Simulation summary

Task: estimate the HSEsol result for intermetallic Pt3Au2Cu (P-3m1) (under uniaxial strain of -1.5% in the [1-100] direction).
Answer: softest optical mode frequency at q = 0 (negative if unstable) 30.42 cm-1

Q: What does PET-MAD-S 1.6 (machine-learned potential) give for beryllium selenide (BeSe) (P42/mnm) (under uniaxial strain of -2% in the [001] direction)?
A: The softest optical mode frequency at q = 0 (negative if unstable) is 41.88 cm-1, the average κ_L at 300 K is 40.02 W/m·K, the κ_ph(300 K) perpendicular to the c axis is 32.52 W/m·K, the c-axis phonon thermal conductivity κ_ph at T = 300 K is 55.04 W/m·K and the direction-averaged lattice contribution to the thermal conductivity at 300 K with every element isotopically pure is 52.95 W/m·K.

Task: estimate the PET-OMAD-S (machine-learned potential) result for LiMgTeI (P3m1).
Answer: softest optical mode frequency at q = 0 (negative if unstable) 46.99 cm-1

Q: What does MACE-MPA-0+D3(BJ) (machine-learned potential) give for yttrium scandium aluminum nitride (YSc2AlN4) (R3m)?
A: The softest optical mode frequency at q = 0 (negative if unstable) is 126.3 cm-1.

Q: What does PET-OMat-S (machine-learned potential) give for Si3Ge2Sn (P3m1)?
A: The softest optical mode frequency at q = 0 (negative if unstable) is 52.29 cm-1.

Task: estimate the DFT (r2SCAN) result for GaBAsSb (Cc).
Answer: softest optical mode frequency at q = 0 (negative if unstable) 92.15 cm-1

Task: estimate the hybrid DFT (HSE06) result for B19 MoIr (Pmma) (+1% biaxial strain in the (001) plane).
Answer: softest optical mode frequency at q = 0 (negative if unstable) -76.70 cm-1

Task: estimate the SevenNet-l3i5+D3(BJ) (machine-learned potential) result for cesium gold oxide (CsAuO2) (C2/m).
Answer: softest optical mode frequency at q = 0 (negative if unstable) 46.53 cm-1

Task: estimate the hybrid DFT (HSE06) result for ordered Ba0.5Sr0.5SO4 (R-3) (under 15 GPa pressure).
Answer: softest optical mode frequency at q = 0 (negative if unstable) -51.56 cm-1

Task: estimate the PET-OMat-S (machine-learned potential) result for KTlTeSe4 (Cm).
Answer: softest optical mode frequency at q = 0 (negative if unstable) 31.77 cm-1

Task: estimate the PET-OMat-S+D3(BJ) (machine-learned potential) result for Al7NP3As3 (R3m).
Answer: softest optical mode frequency at q = 0 (negative if unstable) 42.32 cm-1

Task: estimate the PET-OMAD-S (machine-learned potential) result for tin lead silicide (Sn8PbSi) (I-4) (lattice parameters set to Sn8GeSi values).
Answer: softest optical mode frequency at q = 0 (negative if unstable) 36.75 cm-1